First-principles data

homogeneous gas reaction in which WF₆ and Ga(CH₃)₃ swap ligands to yield W(CH₃)F₅ and Ga(CH₃)₂F; transition-state theory with Eckart tunneling on r2SCAN-D4//ωB97X-D3(BJ) (ωB97X-V for some structures) (remark: not checked against measurements); log10 rate constant (cm3 molecule-1 s-1, 100 °C, high-P limit) -21.3; log10 rate constant (cm3 molecule-1 s-1, 200 °C, high-P limit) -19.9; log10 rate constant (cm3 molecule-1 s-1, 300 °C, high-P limit) -19.0; log10 rate constant (cm3 molecule-1 s-1, 400 °C, high-P limit) -18.3
non-crystalline In-Zn oxide of metal composition In:Zn = 1:1, In atom (bonded to 4 O; to 5 O without the defect; 2.65 Å from the defect) at an O vacancy (charge 0; the missing O was bonded to 3 In; nearest metals In at 2.0 Å, In at 2.3 Å, In at 2.6 Å, Zn at 3.2 Å and Zn at 3.3 Å); LAK on r2SCAN geometries (remark: such values missed their lab check, which had only other elements; a learned potential made the glass; it may ionize in a larger cell); ¹¹⁵In nuclear quadrupole coupling constant (C_Q) -114 MHz
diffusion of the pair of substitutional Ti and a vacancy on Al sites along the Σ11 (113)[1-10] symmetric tilt grain boundary in L12 Al3Sc; RPBE (remark: not checked against measurements; not relaxed in its magnetic state; a lower path may exist); activation energy for migration along [11̄0] 0.85 eV; activation energy for migration along [332̄] 1.33 eV; excess migration barrier over bulk for the easiest direction -0.16 eV; migration barrier in the easiest direction minus the bulk's, plus the segregation energy -0.28 eV
Ti₂AlN in P6₃/mmc, boron at an interstitial site, p(B₂H₆) = p(H₂) = 1 bar, assuming no compound formation; r2SCAN+rVV10 on rescaled r2SCAN geometries (remark: not checked against measurements; beyond the dilute limit, so only a formal value); log₁₀ solubility of B (B/host atomic ratio) at 400 °C 0.6; log₁₀ solubility of B (B/host atomic ratio) at 800 °C 2.4
B4C in Cm, interstitial Ag; hybrid DFT (HSE06) (remark: a lower state may be missing; this method missed its lab check); maximum stable charge state 1 e
TiSi₂O₆ glass, one HCl molecule, at one cell's bottleneck, in a ring of 2 Ti, 4 Si and 6 O atoms, centred 1.8 Å from the nearest atom of the undisturbed glass, closest contact H to O 2.14 Å; rev-vdW-DF2 on r2SCAN+rVV10 geometries (remark: not checked against measurements; a learned potential made the glass; for the intact gas, which may also react with the glass); activation energy of permeability (peak of the lowest-barrier path across the glass, gas-phase reference) 1.42 eV
gas-phase reaction Hf(MeCp)2(CH3)2 + Si(OH)(CH3)(OSiH3)2 → Hf(OSi(CH3)(OSiH3)2)(MeCp)2(CH3) + CH4, second reactant: a molecular model of a silanol beside a methyl; surface modeled: a low-k organosilicate; transition-state theory with Eckart tunneling on PW6B95-D3(BJ)//ωB97X-D3(BJ) (remark: not checked against measurements; overstated, as the saddle lies below the reactants); log10 rate constant (cm3 molecule-1 s-1, 100 °C, high-P limit) -17.1; log10 rate constant (cm3 molecule-1 s-1, 200 °C, high-P limit) -17.4; log10 rate constant (cm3 molecule-1 s-1, 300 °C, high-P limit) -17.6; log10 rate constant (cm3 molecule-1 s-1, 400 °C, high-P limit) -17.7
α-cristobalite SiO₂(101) with a single-silanol density of 4.9 nm⁻², reaction O-AlMe2* + glycol → O-AlMe(OCH2CH2OH)* + CH4 (co-reactant's ligand exchange; following O-H* + AlMe3 → O-AlMe2* + CH4; the grafted Al is bonded to one O and one OH of the surface), lateral cell size 1.63 nm²; r2SCAN+rVV10 (remark: not checked against measurements); reaction energy from separated reactants to separated products -1.73 eV; E(separated products) − E(separated reactants) at the best site found -2.42 eV; reaction energy from isolated reactants to adsorbed products (before desorption) -1.86 eV; desorption energy of the gas-phase product 0.13 eV
reaction 1/2 [Cu(iPr-amd)]2(g) + 1/2 [Al(N(CH3)2)3]2(g) + 1/2 H2(g) → Cu(s) + Al(N(CH3)2)2(iPr-amd)(g) + HN(CH3)2(g), iPr-amd: N,N'-diisopropylacetamidinate; ωB97M(2) with measured sublimation enthalpies (remark: the same calculation in ωB97M-V missed its lab check); ΔH_rxn(298 K) -0.24 eV
silicon dangling bond (three carbon neighbors) with added oxygen near the interface between SiO₂ and the polar faces of 4H-SiC (model 3), d = 0.7 Å into 4H-SiC, interface 1: SiO₂/Si-face 4H-SiC(0001); hybrid DFT (HSE06) (remark: one site in one model); net spin magnetic moment in charge state 0 1 μ_B; nearest-neighbor distance of the O atom, to Si, charge state 0 1.646 Å; IAO charge on the oxygen atom (q = 0) -0.52 e; Hirshfeld spin on the main spin-bearing atom, O, q = 0 0.79 μ_B
Zr–N bond cleavage in ZrF₃-NH₂ (a cluster model of an oxidized zirconium nitride surface) by OH⁻ in aqueous solution, 1 M etchant, +3 explicit H2O, hydrolytic cleavage; B3LYP-D4/C-PCM (remark: this method missed its lab check; the metal has fewer neighbors than in many solids, so may react far more easily than its film; the metal may hold too few waters; ωB97M-V's barriers on metals are below measured ones); Gibbs energy change at 25 °C on going from the structure at the foot of the ωB97M-V barrier to the one at its top 50.7 kJ mol⁻¹
2-atom Zn cluster supported on H-covered Ru(0001) (one full layer of H, all in fcc hollows), without surface reaction; RPBE (remark: the same calculation in r2SCAN+rVV10 missed its lab check); heaped or upright form energy, taken relative to the flat-lying form 0.02 eV
ZnO, silicon at the zinc position paired with copper at the zinc position, charge +1, C1 symmetry, local vibrational mode: the 5th highest of 6, mostly of atoms other than the defect's Si, in a phonon gap; DFT (r2SCAN) (remark: its lab check passed, but had no case like this); Δω_harm (²⁸Si→³⁰Si at defect Si) -0.2 1/cm
V_Al near the interface of coherently strained Al₀.₂₅Ga₀.₇₅N on GaN(0001), Ga-polar (0001) GaN/Al₀.₂₅Ga₀.₇₅N interface 1, 1.6 Å into the Al₀.₂₅Ga₀.₇₅N, site with 4 N bonds; hybrid DFT (HSE06) (remark: one site in one model; a metastable level; a broken-symmetry spin state; this method missed its lab check); optical (vertical) defect level for charge +1 → 0, referenced to the valence band edge of GaN 1.08 eV; E(q = 0, geometry of q = +1) − E(q = 0, relaxed geometry) 0.35 eV; optical (vertical) defect level for charge 0 → +1, referenced to the valence band edge of GaN 0.38 eV; E(q = +1, geometry of q = 0) − E(q = +1, relaxed geometry) 0.34 eV; ΔQ = (Σ mi ΔR_i²)^½ between charge states +1 and 0 1.6 amu^½ Å
BiSbTe3 in P2/m, interstitial Au, an ordered alloy; DD-RSH-CAM (remark: a lower state may be missing; a further charge may be stable; this method missed its lab check); maximum stable charge state 1 e; lowest thermodynamically stable charge state 0.00 e
Pd₂Si in P6̄2m, Cl bound to the Si vacancy, energetically preferred site on the Si sublattice; RPBE on rescaled r2SCAN geometries (remark: not checked against measurements); log₁₀(N_vac/N_host) for a trapped Cl fraction of 0.5 at T = 100 °C -28.1; log₁₀(N_vac/N_host) for a trapped Cl fraction of 0.5 at T = 400 °C -15.8; log₁₀(N_vac/N_host) for a trapped Cl fraction of 0.5 at T = 800 °C -10.1
Ge monovacancy near the interface between GeO₂ and Ge(001), 3.5 Å from interface 1 into the Ge, bonded to 4 Ge atoms; hybrid DFT (HSE06) (remark: one site in one model; not converged with the cell's size; this method missed its lab check); defect effective U parameter centered on charge state -3 0.23 eV
gaseous SiHClBr2, name: dibromochlorosilane; binary-encounter-Bethe (BEB) theory on G0W0 levels//ωB97X-D3(BJ) (remark: not checked against measurements); ⟨σ_ion v⟩ for Maxwellian electrons at kT_e = 2 eV 3.2e-16 m³/s; ⟨σ_ion v⟩ for Maxwellian electrons at kT_e = 3 eV 3.1e-15 m³/s; ⟨σ_ion v⟩ for Maxwellian electrons at kT_e = 5 eV 2.1e-14 m³/s; ⟨σ_ion v⟩ for Maxwellian electrons at kT_e = 10 eV 1.1e-13 m³/s
monolayer α-In₂Se₃-type AlGaTe₃ whose planes run Te, Al, Te, Ga, Te from the bottom, reversed state with the fourfold cation uppermost, in-plane lattice held at the polar value, polar state having the fourfold cation beneath; DFT (r2SCAN) (remark: not checked against measurements; the gap closes away from the polar form, so it's sensitive to the k-mesh; the polar form is unstable); E − E_polar -362.10 meV per 5-atom cell
gaseous C6H5I, name: iodobenzene; G0W0@ωB97X-D3(BJ)//ωB97X-D3(BJ); IE of occupied level 13, numbered from the top with degenerate levels merged 19.4 eV
monoclinic ZrO₂ in P2₁/c, magnesium at the zirconium position paired with chlorine at the oxygen position, charge 0, spin 1/2, on the O site with 3 Zr at a mean 2.09 Å, about C1 symmetry, nucleus: Cl with 1 Mg at 2.34 Å, 3 Zr at 2.49 to 3.26 Å and 1 O at 2.50 Å, part of the defect, 2.5 Å from the atom with the most spin; PBEsol on HSE06 geometries (remark: this charge is never the stable one; the isotropic part lacks core polarization; in a test radical the isotropic part was over 25% off the all-electron value); Fermi contact term for ³⁵Cl 35.3 MHz; ³⁵Cl dipolar hyperfine constant T (A∥ = a_iso + 2T) 24.5 MHz
Ni₂Al₃ in P3̄m1, sulfur at an interstitial site, ground-state site, S displaces host Ni from its site, 7-fold Al coordination, ejected Ni off the lattice, S from gaseous S₂; RPBE on rescaled r2SCAN geometries (remark: not checked against measurements; the lowest interstitial has a host atom off its site, which may take a high barrier to reach; in the undisturbed crystal it would dissolve less, bind to vacancies more strongly and perhaps move faster); E_sol (no ZPE) 0.80 eV; solution energy E_sol with r²SCAN ZPE 0.83 eV
the gas-phase abstraction Ta(CH3O)5 + NH2 → Ta(CH3O)4(HCHO) + NH3; ωB97M-V//ωB97X-D3(BJ); Eckart-barrier tunneling enhancement factor at the highest saddle point at 100 °C 1; Eckart-barrier tunneling enhancement factor at the highest saddle point at 200 °C 1; Eckart-barrier tunneling enhancement factor at the highest saddle point at 300 °C 1; Eckart-barrier tunneling enhancement factor at the highest saddle point at 400 °C 1
ordered Ga₀.₂₅Al₀.₇₅P in P4̄3m, zirconium at the aluminum position, ordered phase of the alloy; r2SCAN with HSE06 band edges + a polaron self-interaction correction (remark: such peaks were too low in GaN; this method missed its lab check on levels); free-to-bound emission peak (radiative hole capture, initial q = 0) 1.43 eV